Calculated properties

Zr2As3Se [P4mm] / isotropic Eliashberg theory in r²SCAN / superconducting T<sub>c</sub> within the isotropic approximation to Eliashberg theory 0.0 K